First-principles data

quartz (SiO2) in P3_221, Vac_O-Hf_Si complex, charge +1, spin 1/2, about C1 symmetry, nucleus: O with 2 Si at 1.60 to 1.62 Å, 3.84 Å from the atom with the most spin by HSE (remark: this charge is never the stable one) → isotropic ¹⁷O hyperfine coupling a -2.92 MHz, axial ¹⁷O hyperfine coupling b (A∥ = a + 2b) -0.71 MHz, quadrupole coupling eQVzz/h of ¹⁷O -5.38 MHz, field-gradient asymmetry η 0.21, net spin on the atom (in its Voronoi cell) 0.004 electrons, net p spin on the atom (in its PAW sphere) 0.003 electrons
anatase TiO2, N_O, charge 0, spin 1/2, about C2v symmetry, nucleus: O with 3 Ti at 1.92 to 2.00 Å, 2.52 Å from the atom with the most spin, mean of 2 alike by PBEsol on HSE06 geometries (remark: this charge is never the stable one) → isotropic ¹⁷O hyperfine coupling a -0.83 MHz, axial ¹⁷O hyperfine coupling b (A∥ = a + 2b) -3.00 MHz, quadrupole coupling eQVzz/h of ¹⁷O -0.78 MHz, net spin on the atom (in its Voronoi cell) 0.020 electrons
InGaZnO4 in P2/m, Li on Zn's site next to a vacancy of O, Ga and Zn ordered in rows, charge 0, spin 1/2, on the O site with 3 In and 1 Zn at a mean 2.12 Å, about Cs symmetry, nucleus: O with 1 Ga at 1.98 Å and 3 In at 2.19 to 2.23 Å, 2.19 Å from the atom with the most spin, mean of 2 alike by HSE (remark: this charge is never the stable one) → isotropic ¹⁷O hyperfine coupling a -79.8 MHz, axial ¹⁷O hyperfine coupling b (A∥ = a + 2b) -9.81 MHz, quadrupole coupling eQVzz/h of ¹⁷O -1.71 MHz, field-gradient asymmetry η 0.43, net spin on the atom (in its Voronoi cell) 0.067 electrons, net s spin on the atom (in its PAW sphere) 0.009 electrons
monoclinic HfO2 in P2_1/c, F_O-C_O complex, charge +2, spin 1/2, on the O site with 3 Hf at a mean 2.08 Å and the O site with 3 Hf at a mean 2.08 Å, about C1 symmetry, nucleus: O with 3 Hf at 2.05 to 2.13 Å, 2.77 Å from the atom with the most spin by HSE → isotropic ¹⁷O hyperfine coupling a -6.28 MHz, axial ¹⁷O hyperfine coupling b (A∥ = a + 2b) -3.47 MHz, net spin on the atom (in its Voronoi cell) 0.026 electrons, net s spin on the atom (in its PAW sphere) 0.001 electrons, net p spin on the atom (in its PAW sphere) 0.016 electrons
monoclinic ZrO2 in P21/c, As on Zr's site, charge 0, spin 1/2, about C1 symmetry, nucleus: O with 1 As at 1.79 Å and 2 Zr at 2.14 to 2.16 Å, 1.79 Å from the atom with the most spin by HSE (remark: this charge is never the stable one) → isotropic ¹⁷O hyperfine coupling a -0.76 MHz, axial ¹⁷O hyperfine coupling b (A∥ = a + 2b) -7.01 MHz, quadrupole coupling eQVzz/h of ¹⁷O -5.46 MHz, field-gradient asymmetry η 0.41, net spin on the atom (in its Voronoi cell) 0.036 electrons, net p spin on the atom (in its PAW sphere) 0.031 electrons
zircon (ZrSiO4), N_O, charge 0, spin 1/2, about Cs symmetry, nucleus: O with 1 Si at 1.62 Å and 2 Zr at 2.13 to 2.27 Å, 2.81 Å from the atom with the most spin, mean of 2 alike by DD-PBE0 on HSE06 geometries → isotropic ¹⁷O hyperfine coupling a -2.36 MHz, axial ¹⁷O hyperfine coupling b (A∥ = a + 2b) -2.63 MHz, net spin on the atom (in its Voronoi cell) 0.013 electrons
bixbyite In2O3 in Ia-3, interstitial N, charge +1, spin 1, about C1 symmetry, nucleus: O with 4 In at 2.17 to 2.23 Å, 2.72 Å from the atom with the most spin by HSE → isotropic ¹⁷O hyperfine coupling a -4.02 MHz, axial ¹⁷O hyperfine coupling b (A∥ = a + 2b) -2.41 MHz, net spin on the atom (in its Voronoi cell) 0.032 electrons, net s spin on the atom (in its PAW sphere) 0.001 electrons, net p spin on the atom (in its PAW sphere) 0.027 electrons
α-Al2O3, Vac_O-Ge_Al complex, charge 0, spin 1/2, about C1 symmetry, nucleus: O with 4 Al at 1.86 to 1.99 Å, 3.82 Å from the atom with the most spin by HSE → isotropic ¹⁷O hyperfine coupling a -32.0 MHz, axial ¹⁷O hyperfine coupling b (A∥ = a + 2b) -3.65 MHz, quadrupole coupling eQVzz/h of ¹⁷O 2.40 MHz, field-gradient asymmetry η 0.38, net spin on the atom (in its Voronoi cell) 0.035 electrons, net s spin on the atom (in its PAW sphere) 0.003 electrons
rutile SnO2, Mg_Sn, charge 0, spin 1, about C2v symmetry, nucleus: O with 2 Sn at 2.15 to 2.18 Å and 1 Mg at 2.22 Å, with the most spin, mean of 2 alike by PBEsol on HSE06 geometries (remark: not a gapped ground state in this method) → isotropic ¹⁷O hyperfine coupling a -10.4 MHz, axial ¹⁷O hyperfine coupling b (A∥ = a + 2b) -42.0 MHz, quadrupole coupling eQVzz/h of ¹⁷O -6.57 MHz, net spin on the atom (in its Voronoi cell) 0.588 electrons
wurtzite ZnO in P6_3mc, Vac_Zn-Sn_Zn complex, charge +1, spin 1/2, about C1 symmetry, nucleus: O with 4 Zn at 1.96 to 1.99 Å, 3.0 Å from the atom with the most spin by DD-PBE0 on HSE06 geometries → isotropic ¹⁷O hyperfine coupling a -4.41 MHz, axial ¹⁷O hyperfine coupling b (A∥ = a + 2b) -6.51 MHz, quadrupole coupling eQVzz/h of ¹⁷O -0.54 MHz, net spin on the atom (in its Voronoi cell) 0.035 electrons
sinoite (Si2N2O), H_i-Vac_Si complex, charge -2, spin 1/2, about C1 symmetry, nucleus: O with 2 Si at 1.62 to 1.63 Å, 2.7 Å from the atom with the most spin by HSE → isotropic ¹⁷O hyperfine coupling a -2.58 MHz, axial ¹⁷O hyperfine coupling b (A∥ = a + 2b) -1.85 MHz, quadrupole coupling eQVzz/h of ¹⁷O -5.25 MHz, field-gradient asymmetry η 0.11, net spin on the atom (in its Voronoi cell) 0.008 electrons, net p spin on the atom (in its PAW sphere) 0.007 electrons
HfZrO4 in Pc, interstitial O, polar orthorhombic phase, Hf and Zr in alternate (001) planes, charge +1, spin 1/2, about C1 symmetry, nucleus: O with 2 Hf at 2.06 to 2.16 Å and 1 Zr at 2.14 Å, 2.54 Å from the atom with the most spin by PBEsol on HSE06 geometries (remark: this charge is never the stable one) → isotropic ¹⁷O hyperfine coupling a -7.47 MHz, axial ¹⁷O hyperfine coupling b (A∥ = a + 2b) -7.79 MHz, quadrupole coupling eQVzz/h of ¹⁷O 2.05 MHz, net spin on the atom (in its Voronoi cell) 0.049 electrons
β-Ga2O3 in C2/m, N_i, charge +1, spin 1, about Cs symmetry, nucleus: O with 4 Ga at 1.89 to 2.10 Å, 2.81 Å from the atom with the most spin, mean of 2 alike by HSE → isotropic ¹⁷O hyperfine coupling a -5.02 MHz, axial ¹⁷O hyperfine coupling b (A∥ = a + 2b) -2.31 MHz, quadrupole coupling eQVzz/h of ¹⁷O -2.66 MHz, field-gradient asymmetry η 0.18, net spin on the atom (in its Voronoi cell) 0.025 electrons, net s spin on the atom (in its PAW sphere) 0.001 electrons
MgO in Fm-3m, N_O, charge +1, spin 1, about D3d symmetry, nucleus: O with 6 Mg at 2.08 to 2.11 Å, 2.98 Å from the atom with the most spin, mean of 6 alike by DD-PBE0 on HSE06 geometries → isotropic ¹⁷O hyperfine coupling a 0.01 MHz, axial ¹⁷O hyperfine coupling b (A∥ = a + 2b) -1.19 MHz, quadrupole coupling eQVzz/h of ¹⁷O 0.22 MHz, net spin on the atom (in its Voronoi cell) 0.009 electrons
4H-SiC, Vac_C-O_C complex, 4H polytype, charge -1, spin 1/2, on the hexagonal site of C and the quasi-cubic site of C, about Cs symmetry, nucleus: O with 3 Si at 1.81 to 1.85 Å, part of the defect, 2.83 Å from the atom with the most spin by PBEsol on HSE06 geometries → isotropic ¹⁷O hyperfine coupling a -73.1 MHz, axial ¹⁷O hyperfine coupling b (A∥ = a + 2b) -1.12 MHz, quadrupole coupling eQVzz/h of ¹⁷O 6.33 MHz, net spin on the atom (in its Voronoi cell) 0.027 electrons
cubic Y2O3 in Ia-3, vacancy of Y, charge -2, spin 1/2, on the Y site with 6 O at a mean 2.28 Å, about C1 symmetry, nucleus: O with 3 Y at 2.29 to 2.41 Å, with the most spin by PBEsol on HSE06 geometries (remark: this charge is never the stable one) → isotropic ¹⁷O hyperfine coupling a -19.6 MHz, axial ¹⁷O hyperfine coupling b (A∥ = a + 2b) -86.4 MHz, quadrupole coupling eQVzz/h of ¹⁷O -10.4 MHz, net spin on the atom (in its Voronoi cell) 0.613 electrons